Calculated properties

PdGa (P2_13) was studied in DFT-r2SCAN, where its magnetic moment equals 0.00 μB per atom.
Within r²SCAN, of the electrons alone, SrIn2Cl4 (I-42d) is found to have a linear birefringence of 0.043 and a RI of 2.088.
Within r²SCAN+rVV10, ScInSi2Te6 (R3) is found to have an average volume per atom of 31.1 Å³/atom.
Within DFT-r2SCAN, NaAlO2 (I-42d) is found to have a maximum electromechanical coupling coefficient k_t² of 7.1 %, a d_33,max of 9.3 pC/N, a largest e_33 over all crystal orientations of 0.84 C/m², a highest e31,f of a substrate-clamped film of 1.24 C/m², a maximum longitudinal piezoelectric voltage coefficient of 135.6 mV m/N and a maximum energy harvesting figure of merit e31,f²/ε of 19.1 GPa.
La6PbBi (Fm-3m) was studied in anisotropic Eliashberg theory in r²SCAN, where its anisotropic Eliashberg T_c (r2SCAN) equals 7.6 K.
Within DFT-r2SCAN, KMn2AsSe (I4mm) is found to have a theoretical density of 4.14 g/cm³ and a cohesive energy per atom of 3.44 eV/atom.
Within DFT-HSE06, CuScTe2 (P2_1/m) is found to have a formation energy from the elements of -1.00 eV/atom.
Within DFT-r2SCAN, Ta3CAs2 (P6_3/mmc) is found to have a ρ(300 K) for 8 nm × 8 nm wire from r2SCAN of 49.0 μΩ·cm.
MgCuGe (P4/nmm) was studied in r²SCAN+rVV10, where its formation energy from the elements equals -0.20 eV/atom.
Within r²SCAN+rVV10, K2NiP (P-6m2) is found to have a theoretical density of 2.52 g/cm³, an energy relative to competing phases of 60 meV atom⁻¹, a cohesive energy per atom of 2.91 eV/atom and a N(E_F) of 0.32 per eV per atom.
Within Boltzmann equation in r²SCAN, La8O8Te3Se (P4/mmm) is found to have a direction-averaged lattice contribution to the thermal conductivity at 300 K from Boltzmann transport theory at the r2SCAN level of 5.89 W/(m K).
LaEu3Pd4 (Im-3m) was studied in r²SCAN, Reuss's bound at 300 K, where its B_R (300 K, r2SCAN) equals 61 GPa.
Zn2Ti3O8 (R-3m) was studied in DFT-r2SCAN, where its formation energy from the elements equals -2.73 eV/atom.
NaPF6 (P1) was studied in r²SCAN, on the structure from r²SCAN+rVV10, where its high-frequency dielectric constant calculated with r2SCAN equals 1.63.
TeBr2Cl2 (C2/c) was studied in r²SCAN+rVV10 with independent particles and HSE06's gap, at 589 nm, where its refractive-index anisotropy Δn at 589 nm (when below the direct energy gap) equals 0.157 and its index of refraction at λ = 589 nm (if hν is below the direct bandgap) equals 2.34.
LiCrF4 (Cmmm) was studied in DFT-r2SCAN, where its computed lowest direct bandgap equals 2.93 eV.